Compound & Symmetry & experiment & Method & Result \\
\hline
Co3AlO6 & R3 & - & the RPA on formation and cohesion (on r2SCAN's orbitals) & cohesive energy in the random-phase approximation 4.78 eV/atom \\
BaPdIn$_{4}$ & Cmcm & - & the RPA on formation and cohesion (on r2SCAN's orbitals) & cohesive energy in the random-phase approximation 3.06 eV/atom \\
Mo$_{2}$B$_{2}$O$_{9}$ & Pm & - & the RPA on formation and cohesion (on r2SCAN's orbitals) & cohesive energy in the random-phase approximation 5.64 eV/atom; formation energy E$_{f}$ at the RPA level -2.11 eV/atom \\
zinc-blende InAs & F-43m & cohesive energy 2.82 eV per atom (enthalpy of atomisation) & the RPA on formation and cohesion (on r2SCAN's orbitals) & cohesive energy in the random-phase approximation 2.95 eV/atom \\
indium bismuthide (InBi) & P6$_{3}$mc & - & the RPA on formation and cohesion (on r2SCAN's orbitals) & cohesive energy in the random-phase approximation 2.47 eV/atom; formation energy E$_{f}$ at the RPA level 0.02 eV/atom \\
AlB$_{3}$C$_{3}$ & C2/m & - & the RPA on formation and cohesion (on r2SCAN's orbitals) & cohesive energy in the random-phase approximation 6.02 eV/atom; formation energy E$_{f}$ at the RPA level -0.12 eV/atom \\
SrPtAs & P63/mmc & - & the RPA on formation and cohesion (on r2SCAN's orbitals) & cohesive energy in the random-phase approximation 4.38 eV/atom \\
CaAs2O6 & P-31m & - & the RPA on formation and cohesion (on r2SCAN's orbitals) & cohesive energy in the random-phase approximation 4.50 eV/atom \\
InAl$_{3}$S$_{6}$ & P3$_{1}$ & - & the RPA on formation and cohesion (on r2SCAN's orbitals) & cohesive energy in the random-phase approximation 4.03 eV/atom \\
FeCo4Ga3 & P4/mmm & - & the RPA on formation and cohesion (on r2SCAN's orbitals) & cohesive energy in the random-phase approximation 3.88 eV/atom \\
ScHfPt$_{6}$ & R$\bar{3}$m & - & the RPA on formation and cohesion (on r2SCAN's orbitals) & cohesive energy in the random-phase approximation 6.61 eV/atom; formation energy E$_{f}$ at the RPA level -1.14 eV/atom \\
CoAl2 & Pnma & - & the RPA on formation and cohesion (on r2SCAN's orbitals) & cohesive energy in the random-phase approximation 3.92 eV/atom \\
TiCuSi & Pnma & - & the RPA on formation and cohesion (on r2SCAN's orbitals) & cohesive energy in the random-phase approximation 4.60 eV/atom \\